Calculated properties

Q: What does r²SCAN give for interstitial F in ZrTi4N (C2/c)?
A: The single-atom fluorine binding energy in the host is 3.97 eV, the excess volume of the cell with one added F atom over the pristine cell is 4.1 Å^3 and the M_tot(host cell + one F atom) − M_tot(host cell) is 0.00 μ_B.